Calculated properties

When an O atom (bonded to 2 In and 2 Zn; 2.39 Å from the defect) at an O vacancy (charge 0; the missing O was bonded to 2 In, 1 Ga and 1 Zn; nearest metals Zn at 1.4 Å, In at 2.3 Å, In at 2.4 Å, Ga at 2.4 Å and Zn at 3.5 Å) in amorphous In-Ga-Zn-O (In:Ga:Zn = 2:1:1) is calculated with r2SCAN (remark: such values missed their lab check; a learned potential made the glass; it may ionize in a larger cell), the ¹⁷O quadrupole coupling constant (C_Q) is -2.39 MHz and the EFG tensor asymmetry is 0.33. When the gas-phase dissociative ionization e⁻ + GaF3(PMe3) → GaF2(PMe3)⁺ + F + 2 e⁻ is calculated with ωB97M-V//ωB97X-D3(BJ) (remark: not checked against measurements), the E_th (thermochemical, 0 K) is 11.78 eV. When the removal of one surface atom as NiCl2(g) on initially bare Ni(111), after adsorbing 14.4 Cl per nm² (0.62 nm² cell) is calculated with RPBE//r2SCAN+rVV10 (remark: not checked against measurements; a rebuilt layer, which a real surface needn't reach; an upper bound; its electronic state is in doubt), the lowest removal energy found among the sites, with any ligands supplied by the surface is -0.06 eV. When the reaction O-H* + HfCl4 → O-HfCl3* + HCl at a full inhibitor layer of bis(dimethylamino)dimethylsilane (bound by SiMe2(NMe2)2 + H* → SiC4H12N* + C2H7N; 1.7 per nm²) on a-HfO2 with a surface OH coverage of 6.7 per nm² (A = 1.19 nm², P = 10 Pa) is calculated with transition-state theory on ωB97M-V//r2SCAN+rVV10 (remark: not checked against measurements; one patch of a glass that a learned potential made; with estimated vibrations), the Arrhenius activation energy of the reaction from the adsorbed state at 250 °C is 1.61 eV, the base-10 logarithm of the unimolecular rate constant from the adsorbed state in s⁻¹ at 250 °C is -2.4 and the log10 of the reactive sticking probability at 250 °C is 0.0.